Calculated properties

- TaNiPd2 (I4/mmm), neutral Pd vacancy: r²SCAN with the RPA's correction Pd vacancy formation energy with RPA correction 2.63 eV